DFT results

Ga4N3P (R3m, rhombohedral), neutral phosphorus vacancy defect (VP), 32-atom cell by DFT (PBEsol) => density of states within about 0.4 eV of the Fermi energy 0.146 states/eV per atom
Ti5GaSi2 (I4/mcm, tetragonal), neutral titanium vacancy defect (VTi) (11-fold site), 32-atom cell by DFT (LDA) => density of states within about 0.4 eV of the Fermi energy 1.127 states/eV per atom